{"compound": "KBaBi", "space_group": "P-62m", "method": "HSE06", "theoretical minimum direct band gap [eV]": 0.78}
{"compound": "multilayer CO2Ti2 MXene", "method": "HSE06", "theoretical minimum direct band gap [eV]": 1.40}
{"compound": "Ag2O4V", "space_group": "C2/m, monoclinic", "method": "HSE06", "theoretical minimum direct band gap [eV]": 1.16}
{"compound": "Na3PO4", "space_group": "Pmn21", "method": "HSE06", "theoretical minimum direct band gap [eV]": 5.80}